Within r2SCAN + Landauer transport, S-decorated Σ11 (113)[1-10] STGB of FCC Rh (interstitial impurity, 8.35 impurity atoms per nm²) (remark: this method missed its lab check on pure metals' clean boundaries; the solute changed the boundary's structure; may not be converged) is found to have a RA_doped − RA_clean of 0.319 fΩ m², a RA product of 0.513 fΩ m², an average reflection probability R of 54.7 % and an area-normalised Landauer conductance, G/A of 1.067 ×10¹⁵ S/m².